Computed values

- SrSnHfTiO6 (No. 216): GGA-PBEsol mean atomic volume 13 Å^3/atom
- LaYSc2O6 (No. 164), (0001) biaxial strain, ε = -0.5%: r²SCAN mean atomic volume 14 Å^3/atom